Calculated properties

Compound, Symmetry, System, Theory, Remark, Result
rhombohedral PtZr₃S₆Se₂, R3̄m, -1.6% [0001] uniaxial strain, DFT-r2SCAN, -, theoretical minimum direct band gap 0.637 eV
Ge3SSe5, P31m, -, rev-vdW-DF2, without LO-TO splitting, highest-frequency Γ mode without LO–TO splitting 301 1/cm